1. α-Fe$_2$O$_3$ in No. 167, under 5 GPa pressure: HLE17 (remark: doubtful: the result may owe much to the strain of another method's geometry) density of states within about 0.2 eV of the Fermi level 0.462 states/eV per atom, spin polarisation near the Fermi level 0.31 %, largest spin moment on one atom 4.028 μB; vs experiment: Fe2O3 (α, corundum, R-3c) at ambient pressure: ordered moment = 5 μB (for Fe)
2. ordered In$_{0.25}$Al$_{0.75}$Sb$_{0.625}$As$_{0.375}$ in No. 156: DFT (PBEsol) volume 28.1 Å³/atom
3. LaYScAlO6 in R3, -1.5% uniaxial strain along [11-20]: r2SCAN+rVV10 volume 12.2 Å³/atom
4. C6H6BFO2 in P21/c: BLYP+D3(BJ) (remark: doubtful) hole mass (harmonic mean over directions) 4.378 m_e